Calculated properties

Compound & Symmetry & Functional & Result \\
\hline
Ta₂NbN₃ & Ima2, orthorhombic & DFT (PBEsol) & lowest optical phonon at the zone centre (negative if imaginary) 151.3 cm⁻¹; electron-phonon coupling constant λ 0.119; electrons' mean free path at 300 K 31.09 nm \\
Nb₂TiMo & Fm3̄m, cubic & hybrid DFT (HSE06) & lowest optical phonon at the zone centre (negative if imaginary) 136.0 cm⁻¹ \\